Computed values

Compound & Symmetry & System & Functional & Isotropic ¹³C hyperfine coupling a [MHz] & Axial ¹³C hyperfine coupling b (A∥ = a + 2b) [MHz] & Net spin on the atom (in its Voronoi cell) [electrons] \\
\hline
3C-carborundum & F$\bar{4}$3m & Au-for-Si substitution, 3C polytype, charge +2, spin 1/2, about C3v symmetry, nucleus: C with 4 Si at 1.88 to 1.89 Å, 6.38 Å from the atom with the most spin, mean of 3 alike & PBEsol on HSE06 geometries & 8.08 & 1.96 & 0.018 \\
C & Fd-3m & Cd on C's site, charge +1, spin 3/2, about Td symmetry, nucleus: C with 4 C at 1.52 to 1.55 Å, 2.27 Å from the atom with the most spin, mean of 12 alike & PBEsol on HSE06 geometries & 8.98 & 1.76 & 0.039 \\